Simulation summary

1. C8H10Br3NO8Pb (P-1): r²SCAN+rVV10 valence-band separation E$_{v1}$ − E$_{v2}$ 0.18 eV
2. La$_{4}$NiIn (C2/c): r²SCAN 5d orbital population per La atom (occupied states) 2.3, occupied La 5d band center relative to the Fermi level -1.33 eV, 4f orbital population per La atom (occupied states) 0.1, occupied La 4f band center relative to the Fermi level -1.13 eV, 3d orbital population per Ni atom (occupied states) 8.8, occupied Ni 3d band center relative to the Fermi level -2.12 eV